* hexagonal InTe (P63/mmc, No. 194), (10-13) facet: r2SCAN+rVV10 surface formation energy 0.42 J/m²